ZnMn3La2Ge4 (P-4m2, #115) / DFT (r2SCAN) / ΔE_f: -0.6 eV/atom
Mn4NbTi (R3m, #160) / DFT (r2SCAN) / ΔE_f: 0.0 eV/atom
CrInSe3 (Pnma, #62) / r2SCAN+rVV10 / ΔE_f: -0.7 eV/atom
GeI2 (P63mc) / r2SCAN+rVV10 / ΔE_f: -0.3 eV/atom; vs observed: GeI2 (P-3m1): formation enthalpy -92 kJ/mol (298 K)
NiCoHf4P2 (Pm, #6) / DFT (r2SCAN) / ΔE_f: -1.0 eV/atom
Sn4I7Br (P3m1, #156) / r2SCAN+rVV10 / ΔE_f: -0.6 eV/atom
SnMnSr2Se5 (Cmc21, #36) / r2SCAN+rVV10 / ΔE_f: -1.4 eV/atom
Na3ScSb2S6 (C2/m) / DFT (r2SCAN) / ΔE_f: -1.2 eV/atom